Simulation summary

Compound  Space group  Case  Theory  Remark  Result
an isolated pair of neutral Al and S atoms  -  lowest electronic state found, relative to the separate atoms  scalar-relativistic CCSD(T)  not checked against measurements  interaction energy (0.4 Å apart) 1020.2 eV; interaction energy (0.45 Å apart) 771.6 eV; interaction energy (0.5 Å apart) 568.0 eV; interaction energy (0.6 Å apart) 320.6 eV; interaction energy (0.7 Å apart) 193.2 eV; interaction energy (0.8 Å apart) 123.3 eV
rhombohedral MoS₂  -  aluminum replacing molybdenum (Al(Mo))  DD-RSH-CAM  the carriers may be the host's own; this method missed its lab check on levels  zero phonon line (electron capture at charge 0) 1.11 eV; relaxation energy (electron capture at charge 0) 0.07 eV; emission peak if radiative (electron capture at charge 0) 1.04 eV; emission width at 300 K (electron capture at charge 0) 0.14 eV
zincite (ZnO)  -  nitrogen–nitrogen defect pair (N(O)–N(O)), charge -1, spin 1/2, about Cs symmetry, nucleus: Zn with 1 N at 1.96 Å and 3 O at 1.98 to 2.00 Å, 1.96 Å from the atom with the most spin  hybrid DFT (HSE06)  the isotropic part lacks core polarization  principal ⁶⁷Zn hyperfine value (smallest in size) 12.9 MHz; principal ⁶⁷Zn hyperfine value (middle in size) 13.1 MHz; principal ⁶⁷Zn hyperfine value (largest in size) 27.3 MHz
NiSi2  Fm-3m  slip by 1/2[1-10] on (111), between atomic planes 1.55 Å apart  PBEsol on r2SCAN geometries  not checked against measurements  unstable stacking fault energy (relaxed only along the normal) 1105 mJ/m²